Simulation summary

| Formula | Case | Functional | Wiberg bond order from Fe to the ligand's sulfuryl O | Lowest Wiberg bond order from Fe to water | Highest Wiberg bond order from Fe to water |
|---|---|---|---|---|---|
| [Fe(H₂NSO₃)(H₂O)₅]²⁺(aq) | octahedral, sextet, ligand bound by 1 sulfuryl O; ligand, in any protonation state: sulfamate | ωB97M-V/SMD//B3LYP-D4 with no outer waters | 0.35 | 0.24 | 0.26 |